{"formula": "reaction chain-C6* → 2 CCC* on Si-terminated C54-TiSi2(111)", "case": "chain-C6: a chain of bare carbon atoms", "xc": "rev-vdW-DF2", "remark": "the surface itself rearranges; a much lower path may exist", "TS bond distance of the cleaving C–C bond [angstrom]": 1.94, "transition-state imaginary-mode wavenumber with immobile slab atoms, sign dropped [1/cm]": 297, "net Bader charge of the adsorbate at the transition state [e]": -5.59, "zero-point energy correction to the forward activation energy [eV]": -0.10}